{"compound": "gaseous GeH3Br", "system": "name: bromogermane", "method": "G0W0@ωB97X-D3(BJ)//ωB97X-D3(BJ)", "remark": "not checked against measurements", "binding energy of occupied level 5, counted from the highest, with levels of like energy grouped [eV]": 24.3}